ordered MoAs₀.₅P₀.₅ (P6̄m2, hexagonal), molybdenum-site tungsten, 1 in every 18 substituted by r²SCAN+rVV10 -> N(E) within ~0.4 eV of EF 0.419 states/eV per atom
Hf4NbC2N3 (I4mm), (110) surface, 6.8 Å film by HSE06 hybrid DFT -> N(E) within ~0.2 eV of EF 0.219 states/eV per atom